Calculated properties

We ran DFT-r2SCAN on the (010) facet of orthorhombic TiTaAl4 intermetallic (space group Amm2, #38) (7.7 Å film) (remark: doubtful: it includes the strain energy of another functional's geometry) and found that its surface energy per unit area is 1.92 J/m^2.